Compound	System	Functional	Remark	Surface-normal component of the infrared intensity per cell [km/mol]
α-cristobalite SiO2(101) with 4.9 single silanols per nm²	band of the bend of OH bonded to Hf and Si (mixed with the Si-O stretch of OH bonded to Si; bend of OH bonded to Si; 2 modes per cell) at the reacting site before the step Hf-O-H* + Ti(OMe)4 → Hf-O-Ti(OMe)3* + MeOH (earlier: HfCl4 binds at O-H and loses Cl as HCl, then H2O replaces the grafted group's Cl with OH, releasing HCl (three times)), 1.6 nm² cell	rev-vdW-DF2	not checked against measurements	15
β-Si3N4(0001) with 6.0 NH2 and 6.0 NH per nm²	band of the Si-N stretch of NH bonded to Hf and Si (one mode per cell) at the reacting site before the step N-Hf(NH2)(NEtMe)2* + NH3 → N-Hf(NH2)2(NEtMe)* + HNEtMe (earlier: Hf(NEtMe)4 binds at N-H and loses NEtMe as HNEtMe, then NH3 replaces the grafted group's NEtMe with NH2, releasing HNEtMe), 1.5 nm² cell	GGA-PBEsol	not checked against measurements	59
AlN(10-10) with 1 ML OH atop surface Al and 1 ML H atop surface N (one per site)	band of the bend of OH bonded to Al and Hf (the lower in wavenumber of 2 such; one mode per cell) at the reacting site after the step O-H* + HfCl4 → O-HfCl3* + HCl, 0.9 nm² cell	rev-vdW-DF2	not checked against measurements; the product may have lower forms; less sure, as it couples to atoms that were held	0.5
hydroxyl-covered (0001) face of alpha-Al2O3 with 15.3 bridged OH groups/nm²	band of the C-C stretch of CH bonded to two C (mixed with the bend of CH bonded to two C; the 2nd highest in wavenumber of 3 such; one mode per cell) at the reacting site after the step O-H* + SiPh(OMe)3 → O-SiPh(OMe)2* + MeOH, 1.4 nm² cell	GGA-PBEsol	not checked against measurements; the product may have lower forms	0.0
(2×1) Si(001) with H termination everywhere else	band of the rock of GeH3 bonded to Ge (2 modes per cell) at the reacting site after the step Ge2H6(g) → Ge2H5* + H* (at the two atoms of one dimer (bare Ge and bare Ge)), 2.4 nm² cell	GGA-PBEsol	not checked against measurements; the product may have lower forms	6.6
OH-terminated monoclinic ZrO2(-111) (4.5 bridging OH nm⁻²)	band of the O-H stretch of OH bonded to Hf and two Zr (one mode per cell) at the reacting site before the step O-HfCl3* + H2O → O-HfCl2(OH)* + HCl (earlier: HfCl4 binds at O-H and loses Cl as HCl), 1.3 nm² cell	GGA-PBEsol	not checked against measurements	10
bare Rh(111)	band of the Al-Cl stretch of Cl bonded to Al and Rh (one mode per cell) at the reacting site after the step AlCl3 → AlCl2* + Cl*, 1.0 nm² cell	r²SCAN+rVV10	not checked against measurements; the product may have lower forms	7.7
Ir(111), with a quarter layer of O in fcc hollows (2×2)	band of the bend of OH bonded to two Ir (mixed with the bend of CH bonded to two C and Ru; the higher in wavenumber of 2 such; one mode per cell) at the reacting site after the step RuCp2 → C10H9Ru* + H* (RuCp2 dissociates at a C-H bond of a ring), 1.0 nm² cell	GGA-PBEsol	not checked against measurements; the product may have lower forms	3.5
amorphous InGaZnO4 with a surface OH density of 6.9 nm⁻²	band of the bend of OH bonded to Ga (the higher in wavenumber of 2 such; one mode per cell) at the reacting site before the step O-H* + WF6 → O-WF5* + HF, 1.2 nm² cell	rev-vdW-DF2	not checked against measurements; one small patch, and a learned potential made the glass	12
hydroxyl-covered (0001) facet of hexagonal-phase La2O3 (10.0 OH/nm²)	band of the bend of OH bonded to Hf and two La (the 2nd highest in wavenumber of 3 such; one mode per cell) at the reacting site after the step O-H* + HfCl4 → O-HfCl3* + HCl, 1.2 nm² cell	rev-vdW-DF2	not checked against measurements; one of several forms of this termination; the product may have lower forms	3.9
pristine W(110)	band of the bend of CH bonded to two C and two W (mixed with the bend of CH bonded to two C and W; C-C stretch of CH bonded to two C and W; the 3rd highest in wavenumber of 5 such; 2 modes per cell) at the reacting site after the step RuCp2 → Ru(C5H5)* + C5H5*, 1.1 nm² cell	GGA-PBEsol	not checked against measurements; the product may have lower forms	0.7
pristine Cu(111)	band of the skeletal bend at NH bonded to C and two Cu (mixed with the bend of NH bonded to C and two Cu; one mode per cell) at the reacting site after the step aniline → NHPh* + H* (aniline dissociates at a bond to H), 0.9 nm² cell	r²SCAN+rVV10	not checked against measurements; the product may have lower forms	1.7
pristine Ru(0001)	band of the umbrella of CH3 bonded to three Ru (one mode per cell) at the reacting site after the step OMe* → O* + CH3* (earlier: OMe is adsorbed alone), 1.0 nm² cell	rev-vdW-DF2	not checked against measurements; the product may have lower forms	19
aminated monoclinic HfO2(001), with 3.8 bridging NH2 and 3.8 bridging OH per nm²	band of the antisymmetric N-H stretch of NH2 bonded to two Hf (one mode per cell) at the reacting site before the step N-H* + SiMe3(NMe2) → N-SiMe3* + HNMe2, 1.1 nm² cell	r²SCAN+rVV10	not checked against measurements	1.3
pristine Mo(110)	band of the C-H stretch of CH3 bonded to Mo and Si (the 2nd highest in wavenumber of 3 such; one mode per cell) at the reacting site after the step SiHMe3 → SiMe3* + H*, 1.1 nm² cell	GGA-PBEsol	not checked against measurements; the product may have lower forms	0.3
adsorbate-free Si0.75Ge0.25(001)-2×1	band of the antisymmetric deformation of GeH3 bonded to Si (2 modes per cell) at the reacting site after the step GeH4(g) → GeH3* + H* (at the two atoms of one dimer (bare Si and bare Si)), 2.4 nm² cell	GGA-PBEsol	not checked against measurements; the product may have lower forms	1.8